Computed values

PBE predicts that Zn3S2Se (#156) has an elastic constant C33 of 122.0 GPa, an elastic constant C44 of 26.64 GPa, a Poisson's ratio (Hill average) of 0.294, a longitudinal speed of sound in a polycrystal of 4.896 km/s, a transverse speed of sound in a polycrystal of 2.642 km/s and an elastic Debye temperature of 316.8 K.

PBE gives Pb4SSe2Te (Pmm2) (remark: doubtful: the gap is so narrow that the bands may be crossed or inverted) a theoretical smallest direct gap of 0.143 eV.

r²SCAN+rVV10 predicts that WTi2VSe8 (#35) has a magnetic moment of 0.23 μB/atom.

r2SCAN gives Na2TaO3 (C2/m) an electron effective mass of 2.15 m_e.

PBEsol predicts that GeSi2N4 (#160) (remark: without LO-TO splitting) has a highest zone-center phonon of 931 cm-1.

PBEsol gives Ba2ZrOsO6 (Fm-3m) (at 1.5 GPa) a density of states within about 0.2 eV of the Fermi level of 0.277 states/eV per atom and a largest spin moment on one atom of 1.380 μB.

PBEsol gives Cs6CdZnCl10 (I-42m) a density of 3.604 g/cm³, a mean distance to the nearest neighbour of 2.829 Å, a lattice constant a of 9.120 Å, a lattice constant c of 14.73 Å and a mean distance from the Cd site to its 4 nearest neighbours of 2.442 Å.

HSE06@PBE predicts that InNbC2 (P63mc) (-4.5% biaxial strain in the (0001) plane, other dimensions held) has a theoretical band gap of 1.11 eV.

EAM (force field) gives FePtPdNi (#47) (+3% (001) biaxial strain, out-of-plane dimension fixed) an energy relative to the unstrained cell of 26.95 meV/atom and a mean in-plane stress, positive in tension of 10.36 GPa.

PBE+D3(BJ) predicts that ReSeTe (#156) (in the unit cell of WSeTe) has a density of states within about 0.4 eV of the Fermi level of 0.817 states/eV per atom, a spin polarisation near the Fermi level of 5.64 % and a largest spin moment on one atom of 0.469 μB.

optB88-vdW gives Zn3TlPAs2 (P-6m2) (+0.5% biaxial strain in the (0001) plane) a density of states within about 0.2 eV of the Fermi level of 0.530 states/eV per atom, an energy relative to the unstrained cell of 0.473 meV/atom and a mean in-plane stress, positive in tension of 0.454 GPa.

PET-OMat-S (machine-learned potential) predicts that ZnBi2O6 (#136) (+3% (001) biaxial strain, out-of-plane dimension fixed) has an energy relative to the unstrained cell of 16.68 meV/atom and a mean in-plane stress, positive in tension of 6.081 GPa.

PBE+U gives GeSc2TiO6 (#146) a theoretical smallest direct gap of 1.979 eV.

LDA predicts that TiVCN (#123) (+3% [001] uniaxial strain) has a density of states within about 0.2 eV of the Fermi level of 0.549 states/eV per atom and a mean Fermi velocity of 4.726 10⁵ m/s.

r2SCAN predicts that Ba2ZrTiO6 (#123) (remark: doubtful) has an electron effective mass of 0.73 m_e.

LAK predicts that stannic oxide (#137) has a lowest optical phonon at the zone centre (negative if imaginary) of -44.00 cm⁻¹.

PBEsol predicts that a sheet of SnGeSe2 (+1% biaxial strain in its plane) has an electron effective mass of 0.19 m_e.

PBE+D3(BJ) gives GeSn3S5Se3 (#6) (+1.6% (001) biaxial strain) a hole mass (harmonic mean over directions) of 0.576 m_e, an energy relative to the unstrained cell of 4.699 meV/atom and a mean in-plane stress, positive in tension of 2.054 GPa.

r2SCAN gives SnC (I-4m2) (remark: doubtful) a density of states within about 0.2 eV of the Fermi level of 0.150 states/eV per atom.

SevenNet-0 (machine-learned potential) predicts that Sc3Al2N5 (#166) has a volume of 10.3 Å³/atom.

WC predicts that HfSSe (#156) has a theoretical smallest direct gap of 1.490 eV.

LDA (VWN) predicts that MnFe2Pd (Pmmm) (on the lattice of MnFe2Ni) has a magnetic moment of 0.00 μB/atom.

GFN1-xTB (tight binding) predicts that Co3NiSi8 (#65) (+2% [010] uniaxial strain) has an energy relative to the unstrained cell of 0.946 meV/atom and a uniaxial stress, positive in tension of 1.084 GPa.

PBEsol gives K2SBr3I3 (#160) (remark: doubtful) an electron effective mass of 0.22 m_e.